CH3CH2I* → CH3CHI* + H* step on the (0001) facet of Ru precovered with 1.3 DMBD per nm², 1.59 nm² cell, dmbd: 2,3-dimethylbutadiene / r2SCAN+rVV10//rev-vdW-DF2 (remark: not checked against measurements) / reaction energy (each species adsorbed separately) 1.50 eV